DFT results

crystal  space group  case  method  remark  result
Mg2SnSiP4  I-4  Si vacancy  r2SCAN with HSE06 band edges  -  emission linewidth at room temperature for hole capture by the -2 charge state 0.36 eV
NaNbS2(10-10) slab  P63/mmc  S termination above NaNb  r²SCAN  -  work function φ 4.43 eV
titanite-type CaAlTaO5  -  Li_{Ca}  r2SCAN with HSE06 band edges  -  N_unpaired (q = +2) 1; N_unpaired (q = +1) 0.00; N_unpaired (q = 0) 1; N_unpaired (q = -1) 0.00
skutterudite Co2Ge3Te3  -  N_{Te}, Wyck. 18f, x/a = 0.05, y/b = 0.6, z/c = 0.6  r2SCAN with HSE06 band edges  further charges may be stable  N_unpaired (q = +3) 0.00; N_unpaired (q = 0) 1; N_unpaired (q = -1) 0.00
4H-SiC  P63mc  Ni_{C}, 2a site at (0, 0, 0.19)  r2SCAN with HSE06 band edges  -  N_unpaired (q = +2) 0.00; N_unpaired (q = +1) 1
K2LiAlP2  Ibam  Co_{Li}  HSE  -  donor level (+1/0) above Ev 1.11 eV; donor level (+1/0) below Ec 1.53 eV
diamond cubic Si  -  Pt_{Si}-S_{Si} complex  HSE  -  association energy for Pt_{Si}× + S_{Si}•• → (Pt_{Si}–S_{Si})•• (energy cost of separating the pair) 1.28 eV; association energy for Pt_{Si}× + S_{Si}• → (Pt_{Si}–S_{Si})• (energy cost of separating the pair) 1.53 eV; association energy for Pt_{Si}′ + S_{Si}• → (Pt_{Si}–S_{Si})× (energy cost of separating the pair) 1.69 eV; association energy for Pt_{Si}′ + S_{Si}× + e⁻ → (Pt_{Si}–S_{Si})′′ (energy cost of separating the pair) 1.68 eV
baddeleyite (ZrO2)  -  Hf_{Zr}-F_{i} complex  HSE  Hf_Zr–F_i can rearrange into a lower defect  acceptor level (0/−1) above Ev 1.18 eV; acceptor level (0/−1) below Ec 4.03 eV
BaNiF4  Cmc21  Ba and Ni on each other's sites, charge: 0  r2SCAN+U  ends as another defect, in which an exchanged atom lies far from the site that it was given  energy cost of swapping two nearby atoms 2.91 eV
Ni12P5(100) slab  I4/m  P termination above Ni  r²SCAN  -  work function φ 4.93 eV
epsilon-Cu3Sn(010) slab  Pmmn  half a layer of Cu termination above CuSn  r²SCAN  -  work function φ 4.48 eV
Hf2Pd2InBi(101) slab  I-42d  Pd termination above HfBi, Pd and HfIn, from the bulk band edges  HSE  -  electron affinity 3.64 eV
Zn4V2O9  P21  v_{V}, 2a site at (0.14, 0.17, 0.0)  r2SCAN with HSE06 band edges  further charges may be stable  donor level (+1/0) above Ev 1.47 eV; donor level (+1/0) below Ec 2.52 eV; acceptor level (0/−1) above Ev 2.09 eV; acceptor level (0/−1) below Ec 1.90 eV; double acceptor level (−1/−2) above Ev 2.25 eV; double acceptor level (−1/−2) below Ec 1.75 eV
CrVO4-type InPO4  -  C_{O}, Wyck. 8f, x/a = 0, y/b = 0.25, z/c = 0.06  HSE  -  double donor level (+2/+1) above Ev 1.71 eV; double donor level (+2/+1) below Ec 2.75 eV; double acceptor level (−1/−2) above Ev 4.00 eV; double acceptor level (−1/−2) below Ec 0.47 eV
CuAl0.25B0.75Se2  I-42d  random mixed crystal  r²SCAN  -  mean separation between nearest-neighbor aluminum and selenium atoms 2.37 Å; mean separation between nearest-neighbor boron and selenium atoms 2.10 Å
Y2CuO4(111) slab  Cmce  O termination above 2 Cu, from the bulk band edges  r²SCAN  -  electron affinity 5.04 eV